DFT results

Compound  System  Theory  Remark  Result
α-cristobalite SiO2(101) slab with single (Q3) silanols at a coverage of 4.9 nm⁻²  Se atom (in C6H17HfN2Se; bonded to H and Hf; accepting an H bond from O) of the adsorbed product of the step O-Hf(NEtMe)3* + H2Se → O-Hf(NEtMe)2(SeH)* + HNEtMe (earlier: Hf(NEtMe)4 binds at O-H and loses NEtMe as HNEtMe), at a coverage of 0.61/nm²  HSE06 ΔSCF on r²SCAN+rVV10 geometries  its lab check passed, but had no case like this; its calibration, in a metal, may not carry over; the product may have lower forms  Se 3d5/2 BE (vs. E_vac of the adsorbate-free surface, one-point calibration to experiment) 60.00 eV
bare NiAl(110) surface  Se atom (bonded to 2 Ni and 2 Al of the surface) of reacted H2Se (split into Se (on Al and Ni) and 2 × H (on Ni)), at a coverage of 1.08/nm²  r²SCAN ΔSCF on r²SCAN+rVV10 geometries  its lab check passed, but had no case like this; its calibration, in a metal, may not carry over; other products may be lower  binding energy Eb of the selenium 3d5/2 level with respect to the Fermi energy after calibration to one experimental line 53.99 eV
gaseous hydrogen selenide (H2Se)  Se atom (bonded to 2 H), molecule in isolation  RPBE ΔSCF on r²SCAN+rVV10 geometries  its lab check passed, but lacked some of these elements; its calibration, in a metal, may not carry over  selenium 3d5/2 ionisation energy referred to the vacuum level and calibrated against one measured line 62.27 eV
pristine α-Al2O3(0001)  Se atom (in HSe; bonded to H, and to Al of the surface) of reacted H2Se (split into HSe (on Al) and H (on O)), at a coverage of 0.73/nm²  r²SCAN ΔSCF on r²SCAN+rVV10 geometries  its lab check passed, but had no case like this; its calibration, in a metal, may not carry over; other products may be lower  Se 3d5/2 BE (vs. E_vac of the adsorbate-free surface, one-point calibration to experiment) 59.43 eV